SCAN run on Mn2PbSTe2 (Imm2) (remark: not the ground state) finished: maximum site-projected spin moment = 4.443 Bohr magnetons
DFT-LDA run on Pd7Rh2 (Fmmm) (remark: doubtful: the smearing may have much effect on the result) finished: maximum site-projected spin moment = 0.000 Bohr magnetons
DFT-LDA run on Br6OsRb (R-3m), at 1 gigapascals finished: maximum site-projected spin moment = 1.325 Bohr magnetons
r²SCAN run on F6GaKNi (P312), parallel (FM) spin order finished: maximum site-projected spin moment = 1.778 Bohr magnetons
LDA+U run on BrCs2F6Fe (I4/mmm), magnetic moments reversed on every other (001) plane finished: maximum site-projected spin moment = 4.199 Bohr magnetons, ΔE relative to the FM-initialized calculation = -1.66 meV per Fe atom
HSE run on O6RbRh3 (C2/m), in the unit cell of RbCo3O6 finished: maximum site-projected spin moment = 0.639 Bohr magnetons
HSE run on AgFe2GaTe4 (P1) (remark: not the ground state) finished: maximum site-projected spin moment = 3.542 Bohr magnetons
r²SCAN run on CoIO6Rb (P312) finished: maximum site-projected spin moment = 0.679 Bohr magnetons
HSEsol run on MnPdPtTe6 (P312) finished: maximum site-projected spin moment = 3.790 Bohr magnetons
HSE run on Ni4O9P2 (Pnma) finished: maximum site-projected spin moment = 1.757 Bohr magnetons
PBEsol+SOC run on HfMoO6Sr2 (Fm-3m), in the unit cell of Ba2HfMoO6 finished: maximum site-projected spin moment = 1.334 Bohr magnetons, maximum absolute m_orb over all atomic sites = 0.090 Bohr magnetons
r2SCAN0 run on CoCuO7P2 (C2), at 16 gigapascals finished: maximum site-projected spin moment = 2.748 Bohr magnetons